When Cd substituting for Bi (6-fold site) in LaBi2FeO6 (space group R3) (1 in 6) is calculated with PBE (remark: doubtful: it includes the strain energy of another functional's geometry), the substitutional energy is 0.5 eV. When Cl substituting for S (next to 3 Mo) in TiMoS2Te2 (space group P3m1) (1 in 8) is calculated with MACE-MPA-0 (machine-learned potential) (remark: doubtful: it includes the strain energy of another functional's geometry), the substitutional energy is 0.2 eV. We ran PBEsol on Ga substituting for Si in Si (space group R-3m) (under -2.4% of biaxial strain in the (111) plane, 1 in 32) (remark: doubtful) and found that its substitutional energy is 0.6 eV. We ran PBEsol on I(Te) in ordered Mg0.25Zn0.75S0.75Te0.25 (space group P3m1) (1/4 substitution) and found that its substitutional energy is 0.8 eV. When Fe substituting for W (next to 4 S and 2 Se) in W2S3Se (space group C2/m) (1 in 8) is calculated with r2SCAN+rVV10 (remark: doubtful: it includes the strain energy of another functional's geometry), the substitutional energy is 2.8 eV. When B(Si) in ordered Ge0.5Si0.5O2 (space group Cmmm) (1/4 substitution) is calculated with PBEsol (remark: doubtful), the substitutional energy is 5.2 eV. When Zn(Al) in ordered MgAl0.5In0.5 (space group P2/m) (1/8 substitution) is calculated with r2SCAN+rVV10, the substitutional energy is -0.1 eV. When Mn(Ni) in NiCu2 (space group Fm-3m) (1/8 substitution) is calculated with r²SCAN, the substitutional energy is -0.1 eV. We ran PBE on Br(S) in ordered CdS0.5Se0.5 (space group R3m) (in-plane biaxial strain of +0.5%, (0001) orientation (pseudocubic {111}), 1-in-7 substitution) (remark: doubtful: it includes the strain energy of another functional's geometry) and found that its substitutional energy is 0.6 eV. We ran PBEsol on Se(As) in Tl3AsS3 (space group R3m) (1/4 substitution) and found that its substitutional energy is 1.3 eV. We ran LDA on Pd(Ni) in TiNiCu (space group I4mm) (1/9 substitution) and found that its substitutional energy is -0.2 eV. We ran MACE-MPA-0 (machine-learned potential) on Al substituting for Sn (site 2 of 2) in MgZnSn2O6 (space group R3) (1 in 8) and found that its substitutional energy is -2.2 eV. When Mg(Zn) (next to 8 Al and 4 Zn) in Zn3Al5 (space group P2/m) (1/12 substitution) is calculated with PBEsol (remark: doubtful), the substitutional energy is 0.0 eV. When Ga(Sn) in alpha-SnO (-0.75% (001) epitaxial strain, dopant fraction 1/16) is calculated with MACE-MPA-0 (machine-learned potential) (remark: doubtful: it includes the strain energy of another functional's geometry), the substitutional energy is 0.5 eV. We ran PET-OMAD-S (machine-learned potential) on Ru(Os) in LuOs3B2 (space group P6/mmm) (1/18 substitution) and found that its substitutional energy is -0.4 eV. When K(Cs) in beta-CsCl (1/16 substitution) is calculated with r²SCAN, the substitutional energy is 0.2 eV. We ran r²SCAN on Na(K) (10-fold site) in K4HgP2 (space group R-3m) (1/16 substitution) and found that its substitutional energy is 0.3 eV. When Br(Se) in a sheet of WSe2 (1/24 substitution) is calculated with PET-OMAD-S (machine-learned potential), the substitutional energy is 0.8 eV. We ran r²SCAN on Cl(S) (site 2 of 2) in Zn3SSeTe (space group P3m1) (1/6 substitution) (remark: doubtful) and found that its substitutional energy is 1.4 eV. When In(Ga) in zinc-blende GaN (space group F-43m) (1/16 substitution) is calculated with MACE-MPA-0 (machine-learned potential), the substitutional energy is 1.4 eV. We ran PBE+D3(BJ) on Cl substituting for Se in BaCu2Se2 (space group I4/mmm) (1 in 10) (remark: doubtful: it includes the strain energy of another functional's geometry) and found that its substitutional energy is 0.5 eV. We ran PBE on Pb substituting for Ge (4-fold site) in CaBe2Ge2 (space group Cmme) (1 in 12) and found that its substitutional energy is 1.4 eV. We ran MACE-MPA-0+D3(BJ) (machine-learned potential) on In substituting for Si in 2H-SiC (space group P63mc) (under -0.75% of biaxial strain in the (0001) plane, 1 in 18) and found that its substitutional energy is 3.6 eV. When Pb substituting for Au in Au2S (space group Pn-3m) (1 in 16) is calculated with PBE+D3 (remark: doubtful: it includes the strain energy of another functional's geometry), the substitutional energy is 0.9 eV.